Q: What does DFT-r2SCAN give for Ca3ZnGa2 in P4/mmm?
A: The states at the Fermi level per eV per atom of its element (Ca 3d) is 0.40, the states at the Fermi level per eV per atom of its element (Zn 3d) is 0.005, the states at the Fermi level per eV per atom of its element (Ga 4s) is 0.035 and the states at the Fermi level per eV per atom of its element (Ga 4p) is 0.59.